Computed values

monoclinic HfO2(010) between TiN(001) electrodes with 7.5 more O per nm², O atom (bonded to 1 H at 0.99 Å, 1 Ti at 2.04 Å and 2 Hf at 2.25 to 2.51 Å; bonded to the added H; 2.2 Å into the monoclinic HfO2(010) from the electrode's outer plane) at interstitial H (2.1 Å into the monoclinic HfO2(010) from the electrode's outer plane) in a stack
functional: LAK ΔSCF on r2SCAN geometries
remark: atoms' shifts narrowly missed their lab check; one small model of the interface
O 1s BE shift vs. the same atom without the defect: 1.70 eV

alpha-quartz SiO2 in P3221, Os on Si's site, charge -1, spin 3/2, about C2 symmetry, nucleus: O with 2 Si at 1.61 Å, 4.44 Å from the atom with the most spin, mean of 2 alike
functional: PBEsol on HSE06 geometries
a$_{iso}$(¹⁷O): -0.40 MHz
electron–nuclear dipolar coupling constant T for ¹⁷O (A∥ = A$_{iso}$ + 2T): -0.16 MHz
¹⁷O quadrupolar coupling constant C$_Q$: -5.21 MHz
N↑ − N↓ in the atom's Voronoi cell: 0.002 electrons

pristine Rh(111), C atom (in C8H13Pt; bonded to 3 H and Pt; C-Pt 2.05 Å) of the adsorbed product of the step Pt(MeCp)Me3 → Pt(MeCp)Me2* + Me*, at a coverage of 1.01/nm²
functional: r2SCAN ΔSCF on r2SCAN+rVV10 geometries
remark: its lab check passed, but had no case like this; the product may have lower forms; a charge-transfer final state, so the main line may lie higher
C 1s core-level binding energy relative to E$_F$ (calibrated against one experimental peak): 283.42 eV

Si(100)-2×1 surface saturated with H–Si–Si–NH$_2$ dimers, all oriented the same way within a row, O atom (bonded to 2 Si of the surface; O-surface Si 1.63 to 1.71 Å) of reacted RuO4 (split into ORu (on Si) and 3 × O (on Si)), at a coverage of 0.85/nm²
functional: r2SCAN+rVV10
remark: other products may be lower
vertical position with respect to the top non-H surface atom prior to adsorption: -1.0 Å

a-InZnO (In:Zn = 5:1), Zn atom (bonded to 3 O; to 4 O without the defect; 2.30 Å from the defect) at interstitial H (charge -1; as a hydroxyl; nearest metals Zn at 2.3 Å, Zn at 2.6 Å, In at 2.7 Å, In at 2.7 Å and In at 3.0 Å)
functional: DFT (r2SCAN)
remark: not checked against measurements; a learned potential made the glass; it may ionize in a larger cell; metals trap two of the electrons, and in HSE06 such forms are almost never as stable as charge +1; includes a lasting rearrangement of the glass; without the cell's charged background, about 0.2 eV higher per unit of positive charge; with the core hole its sign may differ
initial-state contribution to the Zn 1s binding energy shift from the average over Zn atoms in the defect-free film: 0.70 eV
Zn 1s binding energy shift without final-state effects, relative to the same atom in the absence of the defect: 0.33 eV

pristine Pd(111), ordered monolayer of the carboxylic acid C5H10O2 (R-COOH → RCOO* + ½ H2, R = butyl), grafting density 4.36 molecules/nm², 2 per simulation cell
functional: r2SCAN+rVV10 on rev-vdW-DF2 geometries
remark: not checked against measurements; r2SCAN+rVV10's magnetism here may be an artefact
average reaction energy per adsorbate (uncoated surface and gas as reference, negative = favourable): -0.80 eV
work function of the unfunctionalized surface: 5.34 eV

layered hexagonal (held flat) AlN with O on 6.25% of the anion sites and compensating vacancies on 2.08% of the cation sites, clamped to the wurtzite phase's (0001) plane at +1% biaxial strain, Al47N45O3 cell
functional: DFT (LDA)
remark: not checked against measurements
total energy difference with respect to the wurtzite-phase film: 298.0 meV per formula unit

hydroxylated bixbyite In$_2$O$_3$(111) surface with 3.4 bridging OH/nm², band of the O-H stretch of hydrogen-bonded OH bonded to three In (one mode per cell) at the reacting site after the step O-H* + HfCl4 → O-HfCl3* + HCl, A$_{cell}$ = 1.8 nm²
functional: rev-vdW-DF2
remark: such values missed their lab check in r2SCAN+rVV10; noisy force constants; the product may have lower forms
vibrational frequency in the harmonic approximation: 3395 cm⁻¹

the aqueous cleavage of the Si-O bond of Si(OSiH3)2Cl-OSiH3 (a cluster model of SiO2) by H3PO4, 3 further explicit waters, etchant at 1 mol/L, associative path
functional: ωB97M-V/SMD//B3LYP-D4
remark: this method missed its lab check
free energy ΔG of the reaction intermediate referenced to infinitely separated reactants (adduct, 25 °C): 37.4 kJ mol⁻¹

the gas-phase abstraction RhH(CO)4 + Br → Rh(CO)4 + HBr
functional: r2SCAN-D4//ωB97X-D3(BJ)
remark: the same calculation in ωB97M-V missed its lab check on transition metals' reaction enthalpies
298 K reaction enthalpy: -86.5 kJ mol⁻¹

gaseous GeH2Cl2
functional: ωB97X-D3(BJ)
dipole moment μ: 2.02 D

wurtzite ZnO in P6$_3$mc, N–Ag complex (N$_{O}$–Ag$_{Zn}$), charge +2, spin 1, about Cs symmetry, nucleus: O with 4 Zn at 1.90 to 2.01 Å, 2.86 Å from the atom with the most spin, mean of 2 alike
functional: r2SCAN on HSE06 geometries
¹⁷O quadrupolar coupling constant C$_Q$: -1.45 MHz
N↑ − N↓ in the atom's Voronoi cell: 0.022 electrons

cubic Ir in Fm-3m, solute Ru on the (111) surface, close-packed B step (triangular riser) of the non-reconstructed (332) vicinal face, 12.5 Å terrace width, Ru line density 1 per 8.1 Å of step, reference state: Ru dopant in a topmost-layer Ir site midway across the terrace
functional: r2SCAN+rVV10 on rescaled PBEsol geometries
remark: not checked against measurements; relaxed with another moment than this method's; a lower electronic state may be missing
substitutional site energy at a step-edge Ir position: -0.08 eV
E$_{site}$ (solute replacing top-layer Ir at the step foot): -0.11 eV
site energy E$_{site}$ as an adatom attached to the step edge (bulk reference for the extra host Ir atom): 0.54 eV
site energy of the solute adsorbed on the terrace, with a bulk reservoir for the extra iridium atom: 1.58 eV

cubic La$_2$O$_3$, interstitial N atom (N$_{i}$)
functional: hybrid DFT (HSE06)
remark: a lower state may be missing; r2SCAN misplaces the host's 4f levels; the host's gap may be too narrow; this method missed its lab check
(3+/2+) charge transition level above the VBM: 1.01 eV
(3+/2+) charge transition level below the CBM: 3.94 eV
(2+/0) charge transition level above the VBM: 2.05 eV
(2+/0) charge transition level below the CBM: 2.89 eV
(0/-) charge transition level above the VBM: 2.66 eV
(0/-) charge transition level below the CBM: 2.29 eV

(CH₃)₂NNH₂* → CH₃N(CH₂)NH₂* + H* on Ni(111)
functional: rev-vdW-DF2
remark: this method missed its lab check
intrinsic activation energy of the surface step, from the adsorbed reactant: 0.77 eV
TS energy vs. gas-phase reactant: -0.65 eV

decomposition of Si$_2$H$_6$* into SiH$_3$SiH$_2$* and H* over Si-terminated C54 TiSi$_2$(111) with C$_6$H$_6$ preadsorbed at 1.7 × 10¹⁴ cm⁻², lateral cell area: 1.82 nm²
functional: rev-vdW-DF2
remark: this method missed its lab check on clean surfaces' barriers
E$_a$ of the reverse step, with the products adsorbed apart as the reference: 0.37 eV
TS energy vs. gas-phase reactant: -0.59 eV

a-GaZnO (Ga:Zn = 5:1), Zn atom (bonded to 4 O; 3.79 Å from the defect) at an O vacancy (charge +2; the missing O was bonded to 2 Ga and 1 Zn; nearest metals Ga at 1.6 Å, Ga at 2.4 Å, Zn at 2.8 Å, Ga at 3.4 Å and Ga at 3.6 Å)
functional: HSE06 on r2SCAN geometries
remark: such values missed their lab check; a learned potential made the glass
⁶⁷Zn C_Q: 11.1 MHz

antipolar o-Hf$_{0.25}$Zr$_{0.75}$O$_2$ (Pbca) with Ti substituted at 3.12% of the cation sites, fully relaxed, single Zr$_{24}$Hf$_7$TiO$_{64}$ SQS
functional: DFT (LDA)
remark: not checked against measurements
energy referenced to the polar Pca21 structure: -13.7 meV per formula unit

CH$_2$CCH on the Al-terminated (100) surface of NiAl
functional: rev-vdW-DF2
adsorbate net charge from Bader charge analysis: -2.30 e
work function change upon adsorption at one adsorbate per 1.0 nm²: -0.12 eV
highest harmonic vibrational frequency of the adsorbate: 3050 cm⁻¹

gas-phase dissociative electron attachment e⁻ + SiCl3(OiPr) → SiCl2(OiPr) + Cl⁻
functional: CCSD(T)//ωB97X-D3(BJ)
remark: not checked against measurements
0 K thermochemical threshold energy: 1.32 eV

HfZrO4 in Pc, C on O's site next to W on Hf's site, polar orthorhombic phase, Hf and Zr in alternate (001) planes, charge -1, spin 1/2, on the O site with 1 Hf and 2 Zr at a mean 2.11 Å, about C1 symmetry, nucleus: O with 1 W at 2.02 Å, 1 Zr at 2.15 Å and 1 Hf at 2.16 Å, 2.02 Å from the atom with the most spin
functional: hybrid DFT (HSE06)
a$_{iso}$(¹⁷O): 1.25 MHz
electron–nuclear dipolar coupling constant T for ¹⁷O (A∥ = A$_{iso}$ + 2T): -5.02 MHz
¹⁷O quadrupolar coupling constant C$_Q$: 2.58 MHz
EFG asymmetry (V$_{xx}$ − V$_{yy}$)/V$_{zz}$: 0.84
N↑ − N↓ in the atom's Voronoi cell: 0.048 electrons
p contribution to the site's PAW-sphere spin magnetisation: 0.013 electrons

AlBrI–I bond-breaking step AlBrI$_2$* → AlBrI* + I* on Al-terminated D023-ZrAl$_3$(110)
functional: optB88-vdW//rev-vdW-DF2
remark: the same calculation in rev-vdW-DF2 missed its lab check; the saddle is mainly another motion than the bond's breaking
intrinsic activation energy of the surface step, from the adsorbed reactant: 0.02 eV
TS energy vs. gas-phase reactant: -2.50 eV

single Ga adatom on 1L-WSe$_2$
functional: HSE06//r2SCAN+rVV10
remark: the same calculation in r2SCAN+rVV10 missed its lab check on barriers
minimum activation energy for surface diffusion by hopping: 0.091 eV

gas-phase formation of CoCl(CO)$_3$ and SiCl$_3$CH$_2$CHCH$_2$ from Co(CH$_2$CHCH$_2$)(CO)$_3$ and SiCl$_4$ via ligand exchange
functional: ωB97M-V//ωB97X-D3(BJ)
Eckart tunnelling factor for the highest-energy transition state of the triplet pathway at 100 °C: 1
Eckart tunnelling factor for the highest-energy transition state of the triplet pathway at 200 °C: 1
Eckart tunnelling factor for the highest-energy transition state of the triplet pathway at 300 °C: 1
Eckart tunnelling factor for the highest-energy transition state of the triplet pathway at 400 °C: 1

Zr_i in amorphous Si$_3$N$_4$, net charge 0, mean of per-cell minimum-energy sites
functional: HSE06 on r2SCAN geometries
remark: not checked against measurements; a learned potential made the glass; the guest binds to a flaw of the glass in some cells
solution energy relative to an isolated Zr atom: -6.24 eV

hydroxyl-covered monoclinic HfO$_2$(-111) with OH densities of 2.3 nm⁻² (terminal) and 2.3 nm⁻² (bridging), C atom (bonded to 2 C and 2 Co) of intact adsorbed dicobalt hexacarbonyl tert-butylacetylene, at a coverage of 0.76/nm²
functional: r2SCAN ΔSCF on r2SCAN+rVV10 geometries
remark: not checked against measurements
initial-state part of the C 1s shift (relative to C bonded to 2 C and 2 Co in gaseous CCTBA): 0.71 eV

substitutional Rh at the Ti site 4.0 Å below the Al-terminated Al$_3$Ti(110) surface
functional: rev-vdW-DF2
remark: this method missed its lab check on pure metals
E$_{sub}$ (Rh replacing Ti, solid Rh and Ti as references): -0.48 eV

ZrO$_2$ (polar orthorhombic, No. 29) doped with Al and V on 3.12% and 3.12% of the cation sites respectively, fully relaxed, single Zr$_{30}$AlVO$_{64}$ SQS
functional: r2SCAN+rVV10
average low-frequency dielectric constant at constant strain: 28.7
ε$_{11}$^S (static, a = long axis): 23.6
static dielectric constant along b at fixed strain: 30.7
static dielectric constant along the polar c axis at fixed strain: 31.8

cubic BN in F-43m, H–S complex (H$_{i}$–S$_{N}$), charge +1, spin 1/2, about Cs symmetry, nucleus: N with 4 B at 1.53 to 1.57 Å, 3.6 Å from the atom with the most spin, mean of 2 alike
functional: r2SCAN on HSE06 geometries
remark: this charge is never the stable one; in a test radical the isotropic part was over 25% off the all-electron value
¹⁴N isotropic hyperfine coupling constant: 7.77 MHz
dipolar hyperfine coupling T of ¹⁴N (A∥ = A$_{iso}$ + 2T): 0.53 MHz

Si$_{52}$N$_{56}$H$_{16}$ model of Si-rich a-SiN:H with 13% hydrogen content, reaction Si-Si + H2 → Si-H + H-Si of one molecule with one Si-Si bond, for cleavage of one 2.26 Å bond chosen for its low TS energy, with attack on Si bound to 3 N and 1 Si, the leaving-group Si joined to 3 N and 1 Si at 96°, 109° and 122° to the cleaved bond
functional: r2SCAN+rVV10
remark: the glass is a bond-switching model
zero-point shift in the energy of the molecular precursor state at the bond (free gas and empty glass as reference): 0.04 eV
ΔZPE of reaction (vs. free molecule + bare glass): 0.23 eV

regular Al-Sn bond near the interface of amorphous Al$_2$O$_3$ on SnO(001), 0.7 Å into the SnO from interface 1, total charge 0, reaction: Al-Sn + NH3 → Al-NH2 + H-Sn
functional: HISS
remark: one path at one site in one model; may include a change elsewhere in the stack; not checked against measurements
activation barrier in the forward direction: 3.01 eV
reverse activation energy: 1.78 eV
energy difference between final and initial states, E$_f$ − E$_i$: 1.23 eV

a-InGaO (In:Ga = 1:1), In atom (bonded to 6 O; 3.50 Å from the defect) at interstitial H (charge -1; as H on metal; nearest metals Ga at 1.7 Å, In at 1.9 Å, Ga at 2.9 Å, Ga at 3.0 Å and In at 3.5 Å)
functional: DFT (r2SCAN)
remark: such values missed their lab check, which had only other elements; a learned potential made the glass; usually not the lowest form at this charge
QCC C_Q for In-115: -280 MHz
electric-field-gradient (EFG) asymmetry η: 0.68